First-principles data

When a (0 0 1)-oriented monoclinic Ru$_{2}$Ca$_{4}$O$_{9}$ surface (P2$_{1}$/c, no. 14) (outermost layer O, subsurface O and O) is calculated with r2SCAN, the filled surface states above valence top is 0.93 eV and the tensile surface stress averaged over directions is 0.7 N/m.